Computed values

At the DFT (r2SCAN) level, F_i at the Al-terminated core of the 30° Shockley partial in AlP (F-43m) (Burgers vector 1/6⟨112⟩, line along ⟨110⟩, glide plane (111), core structure: glide set, with its core atoms paired along the line, one defect per 15.5 Å of line) shows a distance from F to its nearest atom (in the bulk, charge -1) of 2.00 Å and a Löwdin charge of F (in the bulk, charge -1) of -0.49 e.